Calculated properties

Compound	Symmetry	System	Method	Remark	Result
CsCl-type CoSi	Pm-3m	Nb substituting for Co, 12.5% Nb	r2SCAN-L	-	electronic density of states near the Fermi level (within about 0.4 eV) 0.564 states/eV per atom; spin polarization ratio near the Fermi energy -21.85 %
TaNb$_{2}$WS$_{8}$	P$\bar{6}$m2, no. 187	P replacing S (site 3 of 4), 1 in every 32 substituted	r2SCAN+D3(BJ)	doubtful: the cells may differ in a second way, such as a distortion that only some of them made, so their differences needn't come from the stated change	electronic density of states near the Fermi level (within about 0.4 eV) 0.479 states/eV per atom
NiGe4	P4/nbm	(101) surface, 7.6 Å film	PBEsol	-	mean nearest-neighbour distance 2.376 Å; film thickness t from the outermost nuclear positions 6.089 Å; minimum interatomic distance 2.320 Å
Rh6PtGa	C2/m	neutral Pt-on-Ga antisite, 32-atom cell	r2SCAN	-	mean outward relaxation of the nearest neighbours around the defect 0.019 Å; displacement d$_{max}$ of the most displaced host atom 0.045 Å
Zr$_{4}$RhGe	I422, no. 97	(100) facet, 6.5 Å thick film	HISS+SOC	-	electronic density of states near the Fermi level (within about 0.2 eV) 0.845 states/eV per atom
Mn$_{3}$Rh$_{2}$Se$_{8}$	C2/m, no. 12	Fe replacing Mn (site 1 of 2), 1 in every 6 substituted	r2SCAN	not the ground state	substitution energy 1.4 eV
Pt$_{4}$Cu$_{5}$Ge	P$\bar{1}$, no. 2	neutral Pt-site vacancy (next to 7 Cu, 2 Ge and 3 Pt), periodic cell with 30 atoms	HISS	-	electronic density of states near the Fermi level (within about 0.4 eV) 0.218 states/eV per atom
Mn$_{2}$PtNi$_{3}$	P2/m, no. 10	-	PBEsol+DMFT	-	calculated band gap 0.0 eV
SiGe	R3m	neutral Si vacancy (site 2 of 8), 48-atom cell, Si-rich	r2SCAN	doubtful	formation enthalpy 3.2 eV
PtNi$_{2}$Sn$_{4}$	R$\bar{3}$m, no. 166	(10$\bar{1}$1) facet, 10.7 Å thick film	HSE06	doubtful: it includes the strain energy of another functional's geometry	surface energy σ 1.0 J m-2
HfTaVC2	R3m	(11-20) surface, 7.8 Å film	HSE03	doubtful: it includes the strain energy of another functional's geometry	surface energy σ 3.2 J m-2
Ba$_{8}$Bi$_{5}$Se	I$\bar{4}$, no. 82	neutral Bi-site vacancy (site 2 of 2), relative to the pure elements, supercell of 28 atoms	PET-OMAD-S (machine-learned potential)	-	formation enthalpy 1.3 eV